Simulation summary

When Si7C4Ge3 (space group R3m) is calculated with rev-vdW-DF2, the a-axis length is 3.049 Å, the c is 75.01 Å, the ρ_calc is 3.816 g/cm^3, the mean nearest-neighbour distance is 2.081 Å, the shortest bond length from C to its first coordination sphere is 1.864 Å and the maximum first-shell bond length around carbon is 1.923 Å.
When cubic perovskite barium metatitanate (uniaxial [111] strain of -3%) is calculated with PET-OMAD-S (machine-learned potential), the E_strained − E_unstrained is 11.02 meV per atom and the axial stress under uniaxial loading (tensile positive) is -9.466 GPa.
When HfN2Nb (space group P4/mmm, tetragonal) (uniaxial [100] strain of +1%) is calculated with PBEsol (remark: doubtful), the E_strained − E_unstrained is 0.814 meV per atom.
We ran PBEsol on NaO2STa (space group P4/mmm, tetragonal) and found that its formation enthalpy is -2.1 eV per atom.